DFT results

compound & system & theory & remark & quadrupole coupling C_Q of ⁶⁷Zn [MHz] \\
\hline
non-crystalline InGaZnO$_4$ & Zn atom (bonded to 5 O; 2.62 Å from the defect) at interstitial H (charge -1; as a hydroxyl; nearest metals Zn at 2.5 Å, Zn at 2.6 Å, In at 2.6 Å, In at 2.8 Å and Ga at 2.9 Å) & LAK on r2SCAN geometries & such values missed their lab check; a learned potential made the glass; metals trap two of the electrons, and in HSE06 such forms are almost never as stable as charge +1; includes a lasting rearrangement of the glass & -6.5 \\
amorphous In-Zn oxide (In:Zn = 1:3) & Zn atom (bonded to 4 O at 1.88 to 2.17 Å), defect-free, quenched sample 1 & r2SCAN with semicore states & such values missed their lab check; a learned potential made the glass; the sign means little, as η is near 1 & -35.9 \\
a-InGaZnO (In:Ga:Zn = 1:1:4) & Zn atom (bonded to 4 O; 2.50 Å from the defect) at interstitial H (charge +1; as a hydroxyl; nearest metals Ga at 2.5 Å, Zn at 2.5 Å, Zn at 2.5 Å, Zn at 2.6 Å and Zn at 2.9 Å) & HSE06 on r2SCAN geometries & such values missed their lab check; a learned potential made the glass & -16.6 \\
a-InZnO (In:Zn = 1:1) & Zn atom (bonded to 4 O; to 5 O without the defect; 3.99 Å from the defect) at interstitial H (charge -1; as H on metal; nearest metals Zn at 1.6 Å, In at 1.9 Å, Zn at 2.4 Å, Zn at 2.7 Å and In at 2.8 Å) & LAK on r2SCAN geometries & such values missed their lab check; a learned potential made the glass; usually not the lowest form at this charge; the sign means little, as η is near 1 & 18.5 \\